Calculated properties

rhombohedral Na3La3Sn2S8 (R3m, rhombohedral); r2SCAN meta-GGA; energy of formation: -1.7 eV per atom
rhombohedral K4Cu3Sn20 (R3, rhombohedral); r²SCAN+rVV10; energy of formation: -0.1 eV per atom